Computed values

According to GGA-PBEsol, h-TiAl2 (+4.5% shear strain between [100] and [001]) has an average DOS within approximately ±0.2 eV of the Fermi level of 0.443 states/eV per atom, an E_strained − E_unstrained of 10.01 meV per atom and a τ_shear of 4.611 GPa.

According to GGA-PBEsol, monoclinic Ca3CoO6 [C2/m, monoclinic] has an average DOS within approximately ±0.2 eV of the Fermi level of 0.625 states/eV per atom, a spin polarization near EF of -98.74 % and a maximum spin magnetic moment on a single atom of 1.485 μ_B.

According to SCAN, hexagonal CdAgBi [P63mc, hexagonal] has an average DOS within approximately ±0.2 eV of the Fermi level of 0.353 states/eV per atom.

According to GGA-PBEsol, tetragonal Hg3Cu [I4/mmm, tetragonal] has an average DOS within approximately ±0.2 eV of the Fermi level of 0.346 states/eV per atom.

At the AM05 level, Au2CuSbSe4 [I-42m] (at 2 GPa) shows an average DOS within approximately ±0.2 eV of the Fermi level of 0.448 states/eV per atom.

According to vdW-DF, tetragonal La2IrCuC [P4/mmm, tetragonal] has an average DOS within approximately ±0.2 eV of the Fermi level of 0.474 states/eV per atom.

At the GGA-PBEsol level, tetragonal Ba2Cu2CoO2Se2 [I4/mmm, tetragonal] shows an average DOS within approximately ±0.2 eV of the Fermi level of 0.442 states/eV per atom, a spin polarization near EF of -57.48 % and a maximum spin magnetic moment on a single atom of 1.812 μ_B.

According to r²SCAN, trigonal SrZrAg2Zn2 [P-3m1, trigonal] has an average DOS within approximately ±0.2 eV of the Fermi level of 0.654 states/eV per atom, an orientationally averaged unscreened plasma frequency of 4.120 eV, an intraband plasma frequency ωp (E ∥ ab) of 4.837 eV, a ρ0λ averaged over transport directions of 14.83 10⁻¹⁶ Ω m² and a basal-plane ρλ of 11.00 10⁻¹⁶ Ω m².

According to GGA-PBEsol, tetragonal BaPdSiGe2 [I4mm, tetragonal] has an average DOS within approximately ±0.2 eV of the Fermi level of 0.379 states/eV per atom, a G_VRH of 44.59 GPa, a polycrystalline Young's modulus (Hill) of 113.7 GPa, an elastic modulus C11 of 135.8 GPa, an elastic modulus C12 of 55.09 GPa and an elastic modulus C13 of 60.72 GPa.

According to WC, tetragonal PbTe2 [I4/mcm, tetragonal] has an average DOS within approximately ±0.2 eV of the Fermi level of 0.130 states/eV per atom.

At the LDA level, tetragonal Al4Sn [I4/m, tetragonal] shows an average DOS within approximately ±0.2 eV of the Fermi level of 0.431 states/eV per atom.

At the LDA level, CoPt4Ni [P4/mmm] (+2.25% uniaxial strain along [100], other dimensions held) shows an average DOS within approximately ±0.2 eV of the Fermi level of 1.419 states/eV per atom, a spin polarization near EF of -34.81 % and a maximum spin magnetic moment on a single atom of 1.889 μ_B.